AgTeF6 (Fm-3m, cubic); HISS; calculated bandgap energy 0.00 eV
AgNa2RbO2 (Pnnm, orthorhombic); HSE; calculated bandgap energy 3.10 eV